Compound  Space group  System  Theory  Remark  Result
trizinc diarsenide  Pn-3m, #224  -  r²SCAN  doubtful  density of states within about 0.2 eV of the Fermi energy 0.127 states/eV per atom
MoWTaN3  R3, #146  biaxial ε∥ = +3%, (0001) plane  GGA-PBEsol  doubtful: the average over energy may be far from the value at the Fermi level itself, and can even change the other way  density of states within about 0.2 eV of the Fermi energy 0.505 states/eV per atom
MoTi4C2N3  R3m, #160  -  r²SCAN  -  density of states within about 0.2 eV of the Fermi energy 0.417 states/eV per atom
Ge5C3  Cm, #8  biaxial ε∥ = +3%, (001) plane  GFN1-xTB (tight binding)  -  density of states within about 0.2 eV of the Fermi energy 0.133 states/eV per atom; strain energy 10.36 meV/atom; average in-plane normal stress (+ tensile, − compressive) 3.523 GPa
NbWSe4  P-6m2, #187  -  rev-vdW-DF2  -  density of states within about 0.2 eV of the Fermi energy 0.484 states/eV per atom
AlNbHf3Si3  Pm, #6  -  PW91  -  density of states within about 0.2 eV of the Fermi energy 0.250 states/eV per atom
Au2AgSn  P-6m2  -  DFT-LDA  -  density of states within about 0.2 eV of the Fermi energy 0.469 states/eV per atom; Fermi-surface average of vF 8.135 10⁵ m/s
CuCo7  P4/mmm  -1% biaxial strain in the (001) plane  GGA-PBEsol  -  density of states within about 0.2 eV of the Fermi energy 1.131 states/eV per atom; spin polarization near the Fermi level -72.23 %; largest local spin magnetic moment μ_spin 1.640 Bohr magnetons
NiCoFe  P2/m, #10  ε_[001] = -1.6%, uniaxial  GGA-PBEsol  -  density of states within about 0.2 eV of the Fermi energy 0.809 states/eV per atom; spin polarization near the Fermi level -61.40 %; largest local spin magnetic moment μ_spin 2.623 Bohr magnetons
RhNb  Pmma, #51  ε_[010] = +1%, uniaxial  GGA-PBEsol  -  density of states within about 0.2 eV of the Fermi energy 1.032 states/eV per atom; Fermi-surface average of vF 3.955 10⁵ m/s; strain energy 1.377 meV/atom; uniaxial stress (tension positive) 2.676 GPa
AlGa2P3  P-3m1, #164  same cell size and shape as In2AlP3  r²SCAN  -  density of states within about 0.2 eV of the Fermi energy 0.555 states/eV per atom
Co3Si  P63/mmc, #194  magnetic ordering: ferromagnetic  GGA-PBEsol  -  density of states within about 0.2 eV of the Fermi energy 1.421 states/eV per atom; spin polarization near the Fermi level -60.16 %; largest local spin magnetic moment μ_spin 1.017 Bohr magnetons
europium monotelluride  Fm-3m, #225  -  WC  doubtful  density of states within about 0.2 eV of the Fermi energy 0.068 states/eV per atom; spin polarization near the Fermi level 93.46 %
GeOSe  P4/nmm, #129  same cell size and shape as ZrOSe  GGA-PBE  -  density of states within about 0.2 eV of the Fermi energy 0.482 states/eV per atom; C11 89.64 GPa; C12 89.87 GPa; C13 124.7 GPa; C33 88.94 GPa; C44 -45.45 GPa
tantalum heminitride  P-3m1, #164  -  GGA-PBEsol  -  density of states within about 0.2 eV of the Fermi energy 0.373 states/eV per atom; Fermi-surface average of vF 6.573 10⁵ m/s
zinc-blende TaN  F-43m  -  GGA-PBE  -  density of states within about 0.2 eV of the Fermi energy 0.622 states/eV per atom; Fermi-surface average of vF 3.876 10⁵ m/s